DFT results

Task: estimate the HSE06 ΔSCF on r2SCAN+rVV10 geometries result for a V atom (in ClOV; bonded to O and Cl, and to 2 O of the surface) of the adsorbed product of the step O-VOCl2* + H → O-VOCl* + HCl (earlier: VOCl3 binds at O-H and loses Cl as HCl) on α-cristobalite SiO2(101) with 4.9 single silanols per nm² (coverage 0.61 per nm²) (remark: not checked against measurements; the product may have lower forms; less sure, as electrons probably drifted into a level that the hole pulls down; about the mean of a spin-split line; less sure for a transition metal in a compound).
Answer: core-level V 2p3/2 binding-energy shift (relative to V bonded to O and 3 Cl in gaseous VOCl3) -2.23 eV